Simulation summary

| crystal | space group | case | method | remark | result |
|---|---|---|---|---|---|
| V3Al | No. 223 | - | HSE06 | - | density of electronic states g(E) within roughly 0.4 eV on either side of the Fermi level 0.699 states/eV per atom; spin polarisation near the Fermi level -44.79 %; maximum local spin moment 0.557 μB |
| MgMnIn4S8 | No. 160 | - | optB86b-vdW | not the ground state | density of electronic states g(E) within roughly 0.4 eV on either side of the Fermi level 0.117 states/eV per atom; spin polarisation near the Fermi level 74.41 %; maximum local spin moment 4.191 μB |
| Hf2WTiC4 | No. 160 | Se-for-C substitution (next to 3 Hf and 3 W), 1 in 16 | mBEEF | - | density of electronic states g(E) within roughly 0.4 eV on either side of the Fermi level 0.214 states/eV per atom |
| Hf4MoC3N2 | No. 166 | B-for-N substitution, 1 in 6 | PBEsol | - | density of electronic states g(E) within roughly 0.4 eV on either side of the Fermi level 0.258 states/eV per atom |
| Y6NiIn2 | P-62m | Ta substituting for Y (14-fold site), 1 in 18 | rev-vdW-DF2 | - | density of electronic states g(E) within roughly 0.4 eV on either side of the Fermi level 1.260 states/eV per atom |
| ZrTi2N | Cmmm | Sn substituting for Ti, 1 in 18 | PBEsol | - | density of electronic states g(E) within roughly 0.4 eV on either side of the Fermi level 0.643 states/eV per atom |
| Zr5Ti3N8 | No. 35 | - | r²SCAN+D3(BJ)-ATM | - | density of electronic states g(E) within roughly 0.4 eV on either side of the Fermi level 0.374 states/eV per atom |
| ScNi4Au | F-43m | - | LDA | - | density of electronic states g(E) within roughly 0.4 eV on either side of the Fermi level 1.114 states/eV per atom |
| A15 Nb3Ir | - | Lu-for-Nb substitution, 8.33% Lu | HISS | - | density of electronic states g(E) within roughly 0.4 eV on either side of the Fermi level 0.380 states/eV per atom |
| TiIr2Cu | No. 123 | - | HSE06 | - | density of electronic states g(E) within roughly 0.4 eV on either side of the Fermi level 0.616 states/eV per atom |
| LaScCu2Ni2 | No. 164 | - | vdW-DF-cx | - | density of electronic states g(E) within roughly 0.4 eV on either side of the Fermi level 0.667 states/eV per atom |
| Ni4Cu3Al7 | No. 38 | Ge-for-Al substitution (site 2 of 7), 7.14% Ge | r2SCAN | - | density of electronic states g(E) within roughly 0.4 eV on either side of the Fermi level 0.274 states/eV per atom |
| TaRuNi4 | No. 216 | - | GAM | - | density of electronic states g(E) within roughly 0.4 eV on either side of the Fermi level 1.292 states/eV per atom; spin polarisation near the Fermi level -26.94 %; maximum local spin moment 0.546 μB |
| Y2Pd9Te | No. 123 | - | HSE06 | - | density of electronic states g(E) within roughly 0.4 eV on either side of the Fermi level 0.319 states/eV per atom |
| Ba2AgZn4Ge3 | No. 115 | - | optB88-vdW | - | density of electronic states g(E) within roughly 0.4 eV on either side of the Fermi level 0.346 states/eV per atom |
| Mg3Pt2Au | No. 123 | neutral Au vacancy, 54-atom cell | r²SCAN+SOC | doubtful | density of electronic states g(E) within roughly 0.4 eV on either side of the Fermi level 0.247 states/eV per atom |
| La2Pd2Cu | No. 12 | - | PBEsol | - | density of electronic states g(E) within roughly 0.4 eV on either side of the Fermi level 0.744 states/eV per atom |
| Pt4SSe7 | No. 156 | Sb-for-Pt substitution (site 4 of 4), 1 in 12 | OFR2 | - | density of electronic states g(E) within roughly 0.4 eV on either side of the Fermi level 0.210 states/eV per atom |
| Cu2ZnO4 | R3m | - | LDA | - | density of electronic states g(E) within roughly 0.4 eV on either side of the Fermi level 0.693 states/eV per atom |
| TaMoN | No. 8 | C-for-N substitution, 1 in 12 | PBEsol | - | density of electronic states g(E) within roughly 0.4 eV on either side of the Fermi level 0.584 states/eV per atom |
| Hf4S4SeTe3 | P3m1 | Nb substituting for Hf (next to 3 S and 3 Se), 1 in 12 | MS1 | - | density of electronic states g(E) within roughly 0.4 eV on either side of the Fermi level 0.342 states/eV per atom |
| Rh2AgGa2 | P4/mbm | - | vdW-DF3-opt1 | - | density of electronic states g(E) within roughly 0.4 eV on either side of the Fermi level 0.390 states/eV per atom |
| Ba2TiTaO6 | Fm-3m | neutral Ba vacancy, 40-atom cell | PBEsol | - | density of electronic states g(E) within roughly 0.4 eV on either side of the Fermi level 0.178 states/eV per atom |
| Ti2W2AlC3 | P-6m2 | - | PBEsol | - | density of electronic states g(E) within roughly 0.4 eV on either side of the Fermi level 0.507 states/eV per atom |
| Sc2CoGa | No. 123 | Al-for-Co substitution, 1 in 8 | HSE12 | - | density of electronic states g(E) within roughly 0.4 eV on either side of the Fermi level 0.301 states/eV per atom; spin polarisation near the Fermi level 16.62 %; total spin magnetic moment of the cell 7.371 μB; maximum local spin moment 1.856 μB |
| HfFePtAl | No. 216 | neutral Hf vacancy, 32-atom cell | HSE12s | - | density of electronic states g(E) within roughly 0.4 eV on either side of the Fermi level 0.268 states/eV per atom; spin polarisation near the Fermi level 37.62 %; total spin magnetic moment of the cell 20.56 μB; maximum local spin moment 2.883 μB |
| PtPd2Te6 | P-3m1 | neutral O interstitial, 36-atom cell | PBEsol | - | density of electronic states g(E) within roughly 0.4 eV on either side of the Fermi level 0.427 states/eV per atom |
| ZnSn2 | Fm-3m | Li substituting for Zn, 1 in 8 | r2SCAN | doubtful | density of electronic states g(E) within roughly 0.4 eV on either side of the Fermi level 0.306 states/eV per atom |
| diamond cubic tin | - | substitutional W atom, 1 in 32 | HISS | doubtful: a missing or small moment may come from starting with too little spin, or none | density of electronic states g(E) within roughly 0.4 eV on either side of the Fermi level 0.203 states/eV per atom |
| LaLuCr2CSi2 | No. 63 | - | OFR2 | - | density of electronic states g(E) within roughly 0.4 eV on either side of the Fermi level 0.758 states/eV per atom |
| W3Mo3Al2 | No. 25 | In-for-Al substitution (site 1 of 2), 1 in 8 | SG4 | - | density of electronic states g(E) within roughly 0.4 eV on either side of the Fermi level 0.425 states/eV per atom |
| Cr3Si-type Ti3Pt | - | Bi-for-Ti substitution, 1 in 24 | r²SCAN+SOC | - | density of electronic states g(E) within roughly 0.4 eV on either side of the Fermi level 1.076 states/eV per atom |